We ran LAK on r2SCAN geometries on an O atom (bonded to 3 In; 2.80 Å from the defect) at an O vacancy holding two H (charge 0; as two H on metals; the missing O was bonded to 2 In and 1 Ga; nearest metals Ga at 1.9 Å, In at 2.0 Å, In at 2.5 Å, Zn at 3.1 Å and Ga at 3.4 Å) in amorphous InGaZnO4 (cooled at 3 K/ps) (remark: such values missed their lab check; a learned potential made the glass) and found that its ¹⁷O quadrupolar coupling constant C_Q is 3.35 MHz.